Computed values

Compound & Symmetry & System & Method & Remark & Result \\
\hline
third transition state in the aqueous cleavage of the Si-O bond of Si(OH)2F-OSi(OH)3 (a cluster model of SiO2) by water (helped by H3PO4) & - & 3 further explicit waters, etchant at 1 mol/L, associative path; at this point: Si-O breaks & ωB97M-V/SMD//B3LYP-D4 & - & Si(central)–O(leaving) Wiberg index 0.21; q$_{IAO}$(central Si) 1.97 e; IAO charge q(O) of the leaving atom -0.88 e \\
cleavage of chlorine from surface-bound Al(C$_{2}$H$_{5}$)Cl, with Al(C$_{2}$H$_{5}$) and Cl both staying adsorbed, on Al$_{3}$Ti(110) terminated by aluminum & - & - & harmonic transition-state theory on r2SCAN+rVV10//rev-vdW-DF2 & the same calculation in rev-vdW-DF2 missed its lab check on barriers & log10 of the forward rate constant in s⁻¹ at 200 °C 10.0; log10 of the forward rate constant in s⁻¹ at 300 °C 10.5; log10 of the forward rate constant in s⁻¹ at 400 °C 10.8; log10 of the reverse rate constant in s⁻¹ at 300 °C, per site at unit coverages 12.3 \\
the gas-phase dissociative ionization e⁻ + Si(O)MeCl → SiMeCl⁺ + O + 2 e⁻ & - & - & B2GP-PLYP-D3(BJ)//ωB97X-D3(BJ) & not checked against measurements & thermodynamic threshold energy at 0 K 14.61 eV \\
CO⁺ + Rh(C$_{2}$H$_{4}$) + 2e⁻ fragmentation channel of gas-phase Rh(C$_{2}$H$_{4}$)(CO) under electron impact & - & - & B2GP-PLYP-D3(BJ)//ωB97X-D3(BJ) & not checked against measurements & thermodynamic threshold energy at 0 K 15.89 eV \\
the gas-phase reaction WH6 + H2O → WH5(OH) + H2 & - & - & ωB97M-V//PBE0-D3(BJ) & not checked against measurements & ΔH$_{rxn}$ at 298 K -144.1 kJ mol⁻¹; G(products) − G(reactants) at 298 K and 1 bar -138 kJ mol⁻¹; G(products) − G(reactants) at 500 K and 1 bar -134 kJ mol⁻¹; G(products) − G(reactants) at 700 K and 1 bar -132 kJ mol⁻¹ \\
methylated amorphous SiO2 (a model of SiOCH), with 2.8 Si-CH3 and 1.4 OH per nm² & - & reaction OH* + OctPO3H2 → C8H18O3P* + H2O (OctPO3H2 = octylphosphonic acid), 2.90 nm² cell & r2SCAN+rVV10 & one patch of a glass that a learned potential made; the slab may have a lower form & d_Si-O (new bond, product state) 1.63 Å \\
the gas-phase dissociation AlMe(nPr) → Al(nPr) + CH3 & - & - & CCSD(T)//ωB97X-D3(BJ) & not checked against measurements & bond dissociation energy at 0 K 1.86 eV \\
SiC & F$\bar{4}$3m, No. 216 & C primary knock-on atom (PKA), PKA bonded to 4 Si, 184-atom supercell, T = 0 K, recoil about 3° off [$\bar{1}$$\bar{1}$$\bar{1}$] and 3° from the direction to a bonded neighbor, impact parameter 0.1 Å with the Si atom 1.9 Å ahead, single trajectory at a PKA energy of 46.9 eV & PBEsol on r2SCAN geometries & not checked against measurements & maximum potential energy along the trajectory relative to the perfect crystal 35.85 eV \\